DFT results

AsBa₂BiLi₂ in P6̄m2, no. 187 was studied in PET-OMat-S+D3(BJ) (machine-learned potential), where its shear modulus (Hill average) equals 24.58 GPa, its Young's modulus (Hill average) equals 59.00 GPa, its elastic constant C11 equals 70.03 GPa, its elastic constant C12 equals 15.01 GPa, its elastic constant C13 equals 21.24 GPa and its elastic constant C33 equals 44.46 GPa.
Within SevenNet-l3i5 (machine-learned potential), B2CS in I-42d is found to have a shear modulus (Hill average) of 136.4 GPa, a Young's modulus (Hill average) of 332.6 GPa, an elastic constant C11 of 327.7 GPa, an elastic constant C12 of 135.8 GPa, an elastic constant C13 of 130.9 GPa and an elastic constant C33 of 328.2 GPa.
Within PET-MAD-S 1.6 (machine-learned potential), AgCa₂CuP₂ in P6̄m2, no. 187 is found to have a shear modulus (Hill average) of 43.85 GPa, a Young's modulus (Hill average) of 108.7 GPa, an elastic constant C11 of 160.1 GPa, an elastic constant C12 of 59.03 GPa, an elastic constant C13 of 31.37 GPa and an elastic constant C33 of 93.48 GPa.
Within SevenNet-l3i5 (machine-learned potential), Ca₂O₆ScW in C2/m, no. 12 is found to have a shear modulus (Hill average) of 61.51 GPa, a Young's modulus (Hill average) of 161.5 GPa, a Poisson's ratio (Hill average) of 0.313, a longitudinal speed of sound in a polycrystal of 6.519 km/s, a transverse speed of sound in a polycrystal of 3.404 km/s and an elastic Debye temperature of 486.4 K.
Ag₂SiTe₄Zn in I4̄2m, no. 121 was studied in PBEsol, where its shear modulus (Hill average) equals 16.60 GPa, its Young's modulus (Hill average) equals 44.87 GPa, its elastic constant C11 equals 62.57 GPa, its elastic constant C12 equals 41.74 GPa, its elastic constant C13 equals 44.11 GPa and its elastic constant C33 equals 67.92 GPa.
Al₄GaN₅ in I4/m, no. 87 was studied in r2SCAN, where its shear modulus (Hill average) equals 221.0 GPa, its Young's modulus (Hill average) equals 521.9 GPa, its elastic constant C11 equals 511.6 GPa, its elastic constant C12 equals 119.0 GPa and its elastic constant C13 equals 184.5 GPa.
Within PBEsol, Br₅CrLi₂O in Cm, no. 8 is found to have a shear modulus (Hill average) of 5.14 GPa, a Young's modulus (Hill average) of 13.73 GPa, a largest spin moment on one atom of 0.803 μB, a Poisson's ratio (Hill average) of 0.336, a longitudinal speed of sound in a polycrystal of 2.473 km/s and a transverse speed of sound in a polycrystal of 1.228 km/s.
Within PET-MAD-S 1.6 (machine-learned potential), AlGaPoSe₄ in I4̄, no. 82 is found to have a shear modulus (Hill average) of 19.59 GPa, a Young's modulus (Hill average) of 45.43 GPa, an elastic constant C11 of 46.11 GPa, an elastic constant C12 of -3.15 GPa, an elastic constant C13 of 13.26 GPa and an elastic constant C33 of 76.70 GPa.
Within PBEsol, BaCaTe2 in R-3m is found to have a shear modulus (Hill average) of 20.51 GPa, a Young's modulus (Hill average) of 51.72 GPa, an elastic constant C11 of 60.79 GPa, an elastic constant C12 of 19.71 GPa and an elastic constant C13 of 26.78 GPa.
Fr2NaTlF6 in Fm-3m was studied in PBEsol, where its shear modulus (Hill average) equals 18.41 GPa, its Young's modulus (Hill average) equals 47.25 GPa, its elastic constant C11 equals 59.54 GPa, its elastic constant C12 equals 24.70 GPa and its elastic constant C44 equals 19.11 GPa.
BCu₂GaSe₂Te₂ in C2, no. 5 was studied in PET-MAD-S 1.6 (machine-learned potential), where its shear modulus (Hill average) equals 32.65 GPa, its Young's modulus (Hill average) equals 83.75 GPa, its highest zone-centre vibration of the computed cell equals 500.9 cm⁻¹, its energy of mixing from Cu2GaBSe4 and Cu2GaBTe4 in the I-4 structure equals 24.64 meV/atom, its Poisson's ratio (Hill average) equals 0.282 and its longitudinal speed of sound in a polycrystal equals 4.277 km/s.
Ti4W in I4/m was studied in EAM (force field), where its shear modulus (Hill average) equals 52.21 GPa, its Young's modulus (Hill average) equals 140.1 GPa, its elastic constant C11 equals 220.5 GPa, its elastic constant C12 equals 84.40 GPa, its elastic constant C13 equals 129.4 GPa and its elastic constant C33 equals 206.1 GPa.
Within PET-MAD-S 1.6 (machine-learned potential), Ga₃InSb₄ in R3m, no. 160 is found to have a shear modulus (Hill average) of 25.75 GPa, a Young's modulus (Hill average) of 65.02 GPa, an elastic constant C11 of 83.32 GPa, an elastic constant C12 of 27.62 GPa, an elastic constant C13 of 23.79 GPa and an elastic constant C33 of 93.73 GPa.
As₄Ca₂Cs₄MgZn in I4̄2m, no. 121 was studied in PET-OMat-S (machine-learned potential), where its shear modulus (Hill average) equals 11.01 GPa, its Young's modulus (Hill average) equals 27.48 GPa, its highest zone-centre vibration of the computed cell equals 250.8 cm⁻¹, its energy of mixing from Cs2CaMgAs2 and Cs2CaZnAs2 in the P-4m2 structure equals 2.741 meV/atom, its Poisson's ratio (Hill average) equals 0.248 and its longitudinal speed of sound in a polycrystal equals 2.845 km/s.
Al₅Cu₄Rh in P4/m, no. 83 was studied in PET-OMAD-S (machine-learned potential) (remark: doubtful: it relaxed to a cell whose proportions differ from the given one's by over 8%), where its shear modulus (Hill average) equals 39.98 GPa, its Young's modulus (Hill average) equals 108.9 GPa, its elastic constant C11 equals 212.4 GPa, its elastic constant C12 equals 68.24 GPa, its elastic constant C13 equals 125.2 GPa and its elastic constant C33 equals 131.5 GPa.
AgAu₂Zn in P4/mmm, no. 123 was studied in PET-MAD-S 1.6 (machine-learned potential), where its shear modulus (Hill average) equals 21.58 GPa, its Young's modulus (Hill average) equals 60.63 GPa, its elastic constant C11 equals 119.8 GPa, its elastic constant C12 equals 96.97 GPa, its elastic constant C13 equals 99.87 GPa and its elastic constant C33 equals 122.9 GPa.
LuNiZn in P6̄2m, no. 189 was studied in SevenNet-l3i5 (machine-learned potential), where its shear modulus (Hill average) equals 16.49 GPa, its Young's modulus (Hill average) equals 46.62 GPa, its elastic constant C11 equals 103.6 GPa, its elastic constant C12 equals 82.12 GPa, its elastic constant C13 equals 84.96 GPa and its elastic constant C33 equals 101.2 GPa.
Within PET-OMat-S (machine-learned potential), NaSTl in P3m1, no. 156 is found to have a shear modulus (Hill average) of 2.97 GPa, a Young's modulus (Hill average) of 7.97 GPa, an elastic constant C11 of 23.72 GPa, an elastic constant C12 of 6.69 GPa, an elastic constant C13 of 2.12 GPa and an elastic constant C33 of 12.38 GPa.
Within MACE-MPA-0 (machine-learned potential), LaEuPd6Au4 in Immm is found to have a shear modulus (Hill average) of 43.42 GPa, a Young's modulus (Hill average) of 115.1 GPa, a Poisson's ratio (Hill average) of 0.326, a longitudinal speed of sound in a polycrystal of 3.754 km/s, a transverse speed of sound in a polycrystal of 1.909 km/s and an elastic Debye temperature of 234.9 K.
Ti2RuAl5 in Cmmm was studied in PET-MAD-S 1.6 (machine-learned potential), where its shear modulus (Hill average) equals 74.32 GPa, its Young's modulus (Hill average) equals 185.0 GPa, its Poisson's ratio (Hill average) equals 0.244, its longitudinal speed of sound in a polycrystal equals 6.921 km/s, its transverse speed of sound in a polycrystal equals 4.025 km/s and its elastic Debye temperature equals 539.0 K.
Al₂In₅Sb₇ in R3m, no. 160 was studied in PET-OMat-S (machine-learned potential), where its shear modulus (Hill average) equals 18.28 GPa, its Young's modulus (Hill average) equals 47.46 GPa, its elastic constant C11 equals 66.79 GPa, its elastic constant C12 equals 27.08 GPa, its elastic constant C13 equals 21.81 GPa and its elastic constant C33 equals 77.38 GPa.
Within PET-OMat-S (machine-learned potential), Al₅RhTi in P4/mmm, no. 123 is found to have a shear modulus (Hill average) of 65.70 GPa, a Young's modulus (Hill average) of 165.9 GPa, an elastic constant C11 of 212.8 GPa, an elastic constant C12 of 53.44 GPa, an elastic constant C13 of 77.47 GPa and an elastic constant C33 of 206.9 GPa.
AgCu₅Si in P4/mmm, no. 123 was studied in PET-OMat-S (machine-learned potential), where its shear modulus (Hill average) equals 25.60 GPa, its Young's modulus (Hill average) equals 71.80 GPa, its elastic constant C11 equals 160.4 GPa, its elastic constant C12 equals 86.83 GPa, its elastic constant C13 equals 117.9 GPa and its elastic constant C33 equals 138.3 GPa.
Within PBEsol, Cd₂O₅Sc₂ in R3m, no. 160 is found to have a shear modulus (Hill average) of 31.17 GPa, a Young's modulus (Hill average) of 87.07 GPa, an elastic constant C11 of 196.5 GPa, an elastic constant C12 of 132.7 GPa and an elastic constant C13 of 92.19 GPa.